Calculated properties

According to rVV10, L12 Pt3Ag (Pm-3m) (-0.8% uniaxial strain along [001]) (remark: without LO-TO splitting) has a highest phonon wavenumber at q = 0 (without LO–TO splitting) of 190 cm-1.